A Ga atom (with a share of the trapped electrons; neighbours O at 1.85, 1.88 and 1.96 Å; nearest metal In at 2.64 Å; 2.63 Å from the defect) at interstitial H (charge -1; as a hydroxyl; nearest metals Ga at 2.4 Å, Zn at 2.6 Å, Ga at 2.6 Å, In at 2.7 Å and In at 2.9 Å) in non-crystalline InGaZnO4 formed by cooling at 3 kelvin per picosecond was studied in HSE06 on r²SCAN geometries (remark: such values missed their lab check; a learned potential made the glass; metals trap two of the electrons, and in HSE06 such forms are almost never as stable as charge +1; includes a lasting rearrangement of the glass), where its NQCC C_Q for Ga-71 equals 23.5 MHz and its electric field gradient asymmetry parameter equals 0.69.
Within r²SCAN, a Ga atom (bonded to 4 O; 3.70 Å from the defect) at an O vacancy (charge 0; the missing O was bonded to 1 In and 2 Ga; nearest metals Ga at 1.6 Å, Ga at 1.8 Å, In at 2.2 Å, Ga at 3.2 Å and Ga at 3.5 Å) in amorphous indium-gallium oxide (1:2 In:Ga) (remark: such values missed their lab check; a learned potential made the glass) is found to have a NQCC C_Q for Ga-71 of -15.7 MHz and an electric field gradient asymmetry parameter of 0.75.
A Ga atom (neighbours O at 1.83, 1.84 and 1.85 Å; H at 1.63 Å; nearest metal Ga at 2.75 Å; 1.63 Å from the defect) at an O vacancy holding one H (charge +1; as H on metal; the missing O was bonded to 3 Ga; nearest metals Ga at 1.8 Å, Ga at 1.8 Å, Ga at 2.2 Å, Ga at 3.5 Å and Ga at 3.9 Å) in amorphous In-Ga oxide (In:Ga = 1:5) was studied in LAK on r²SCAN geometries (remark: such values missed their lab check; a learned potential made the glass; the sign means little, as η is near 1), where its NQCC C_Q for Ga-71 equals -18.2 MHz and its electric field gradient asymmetry parameter equals 0.98.
Within HSE06 on r²SCAN geometries, a Ga atom (bonded to 4 O; 3.00 Å from the defect) at interstitial H (charge +1; as a hydroxyl; nearest metals Zn at 2.4 Å, Zn at 2.6 Å, Zn at 2.6 Å, Zn at 3.0 Å and Ga at 3.0 Å) in amorphous Ga-Zn oxide (Ga:Zn = 1:5) (remark: such values missed their lab check; a learned potential made the glass) is found to have a NQCC C_Q for Ga-71 of -23.4 MHz.
A Ga atom (bonded to 4 O at 1.77 to 1.90 Å) in amorphous In-Ga-Zn oxide (In:Ga:Zn = 1:2:1) (defect-free, quenched sample 4) was studied in LAK on r²SCAN geometries (remark: such values missed their lab check; a learned potential made the glass), where its NQCC C_Q for Ga-71 equals 24.5 MHz.
A Ga atom (bonded to 5 O; 1.96 Å from the defect) at an O vacancy (charge +2; the missing O was bonded to 2 Ga and 1 Zn; nearest metals Ga at 2.0 Å, Zn at 2.4 Å, Ga at 2.9 Å, Ga at 3.0 Å and Ga at 3.1 Å) in amorphous gallium-zinc oxide (5:1 Ga:Zn) was studied in HSE06 on r²SCAN geometries (remark: such values missed their lab check; a learned potential made the glass; includes a lasting rearrangement of the glass), where its NQCC C_Q for Ga-71 equals -14.5 MHz.
Within r²SCAN with semicore states, a Ga atom (bonded to 4 O at 1.78 to 2.12 Å) in amorphous mixed oxide of indium, gallium and zinc in the atomic proportions 3:1:1 (melt-quench model no. 4, without defects) (remark: such values missed their lab check; a learned potential made the glass) is found to have a NQCC C_Q for Ga-71 of 40.0 MHz.
Within r²SCAN, a Ga atom (bonded to 5 O at 1.83 to 2.18 Å) in amorphous mixed oxide of indium, gallium and zinc in the atomic proportions 1:4:1 (melt-quench model no. 1, without defects) (remark: such values missed their lab check; a learned potential made the glass) is found to have a NQCC C_Q for Ga-71 of -24.2 MHz and an electric field gradient asymmetry parameter of 0.88.
Within LAK on r²SCAN geometries, a Ga atom (bonded to 4 O at 1.84 to 1.88 Å) in amorphous mixed oxide of indium, gallium and zinc in the atomic proportions 1:1:2 (melt-quench model no. 6, without defects) (remark: such values missed their lab check; a learned potential made the glass; the sign means little, as η is near 1) is found to have a NQCC C_Q for Ga-71 of 10.7 MHz.
Within r²SCAN, a Ga atom (bonded to 4 O at 1.83 to 1.90 Å) in amorphous mixed oxide of indium, gallium and zinc in the atomic proportions 5:1:3 (melt-quench model no. 2, without defects) (remark: such values missed their lab check; a learned potential made the glass) is found to have a NQCC C_Q for Ga-71 of 16.6 MHz and an electric field gradient asymmetry parameter of 0.29.
A Ga atom (bonded to 4 O; 3.64 Å from the defect) at interstitial H (charge -1; as H on metal; nearest metals Zn at 1.8 Å, In at 1.8 Å, Ga at 2.6 Å, Zn at 2.9 Å and Zn at 3.0 Å) in amorphous mixed oxide of indium, gallium and zinc in the atomic proportions 1:3:2 was studied in LAK on r²SCAN geometries (remark: such values missed their lab check; a learned potential made the glass; usually not the lowest form at this charge), where its NQCC C_Q for Ga-71 equals 15.3 MHz.
Within r²SCAN, a Ga atom (bonded to 4 O at 1.81 to 1.89 Å) (the lower in coupling of 2 such) in amorphous gallium-zinc oxide (1:1 Ga:Zn) (melt-quench model no. 1, without defects) (remark: such values missed their lab check; a learned potential made the glass) is found to have a NQCC C_Q for Ga-71 of 11.9 MHz and an electric field gradient asymmetry parameter of 0.87.